Computed values

Sc3Ni6Ge2 (Im-3m) by r²SCAN -> mean atoms-in-molecules (AIM) basin volume for Sc 12.1 Å^3, mean atoms-in-molecules (AIM) basin volume for Ni 13.1 Å^3, mean atoms-in-molecules (AIM) basin volume for Ge 18.6 Å^3
SrAg2ZnGa (Imm2) by r²SCAN -> mean atoms-in-molecules (AIM) basin volume for Sr 19.9 Å^3, mean atoms-in-molecules (AIM) basin volume for Ag 24.1 Å^3, mean atoms-in-molecules (AIM) basin volume for Zn 19.3 Å^3, mean atoms-in-molecules (AIM) basin volume for Ga 21.8 Å^3
Na2Cd3O4 (C2/m) by r²SCAN -> mean atoms-in-molecules (AIM) basin volume for Na 9.1 Å^3, mean atoms-in-molecules (AIM) basin volume for Cd 17.1 Å^3, mean atoms-in-molecules (AIM) basin volume for O 15.2 Å^3
Cu2HgGeSe2S2 (Fmm2) by r²SCAN -> mean atoms-in-molecules (AIM) basin volume for Cu 14.6 Å^3, mean atoms-in-molecules (AIM) basin volume for Hg 24.9 Å^3, mean atoms-in-molecules (AIM) basin volume for Ge 15.1 Å^3, mean atoms-in-molecules (AIM) basin volume for Se 27.4 Å^3, mean atoms-in-molecules (AIM) basin volume for S 24.1 Å^3
LaCuF6 (R-3) by r²SCAN -> mean atoms-in-molecules (AIM) basin volume for La 19.2 Å^3, mean atoms-in-molecules (AIM) basin volume for Cu 6.9 Å^3, mean atoms-in-molecules (AIM) basin volume for F 14.9 Å^3
MoRh6Zn5 (Cmmm) by r²SCAN -> mean atoms-in-molecules (AIM) basin volume for Mo 12.6 Å^3, mean atoms-in-molecules (AIM) basin volume for Rh 16.2 Å^3, mean atoms-in-molecules (AIM) basin volume for Zn 10.6 Å^3
Na4Pu3ZrS8 (R-3m) by r²SCAN -> mean atoms-in-molecules (AIM) basin volume for Na 9.4 Å^3, mean atoms-in-molecules (AIM) basin volume for Pu 20.6 Å^3, mean atoms-in-molecules (AIM) basin volume for Zr 13.4 Å^3, mean atoms-in-molecules (AIM) basin volume for S 31.7 Å^3
C4H14Cl4HgN2 (P21/c) by r²SCAN+rVV10 -> mean atoms-in-molecules (AIM) basin volume for N 12.8 Å^3, mean atoms-in-molecules (AIM) basin volume for H 4.8 Å^3, mean atoms-in-molecules (AIM) basin volume for Hg 19.7 Å^3, mean atoms-in-molecules (AIM) basin volume for C 8.2 Å^3, mean atoms-in-molecules (AIM) basin volume for Cl 30.7 Å^3
La2Pt2O7 (Fd-3m) by r²SCAN -> mean atoms-in-molecules (AIM) basin volume for La 17.4 Å^3, mean atoms-in-molecules (AIM) basin volume for Pt 13.4 Å^3, mean atoms-in-molecules (AIM) basin volume for O 12.1 Å^3
Y2Zn2Al (Cmmm) by r²SCAN -> mean atoms-in-molecules (AIM) basin volume for Y 17.1 Å^3, mean atoms-in-molecules (AIM) basin volume for Zn 22.2 Å^3, mean atoms-in-molecules (AIM) basin volume for Al 28.0 Å^3
CuTe2 (Pa-3) by r²SCAN -> mean atoms-in-molecules (AIM) basin volume for Cu 13.9 Å^3, mean atoms-in-molecules (AIM) basin volume for Te 29.6 Å^3
Yb2InGe2 (P4/mbm) by r²SCAN -> mean atoms-in-molecules (AIM) basin volume for Yb 17.0 Å^3, mean atoms-in-molecules (AIM) basin volume for In 27.6 Å^3, mean atoms-in-molecules (AIM) basin volume for Ge 25.8 Å^3